Q: What does DFT (PBEsol) give for Pd2Ni2GeSi3 (Pm) (+1.5% biaxial strain in the (010) plane)?
A: The volume is 13.6 Å³ per atom.

Q: What does SevenNet-0 (machine-learned potential) give for a sheet of ZrSn2S6?
A: The formation energy is -0.77 eV per atom.

Q: What does DFT (PBE) give for Cd4As2S (P3m1) (-3% biaxial strain in the (0001) plane)?
A: The density of states within about 0.2 eV of the Fermi level is 0.103 states/eV per atom, the energy relative to the unstrained cell is 15.98 meV/atom and the mean in-plane stress, positive in tension is -2.937 GPa.

Q: What does DFT-LDA give for Cs4HfSnCl12 (R-3m) (+1.5% biaxial strain in the (10-10) plane)?
A: The volume is 28.0 Å³ per atom.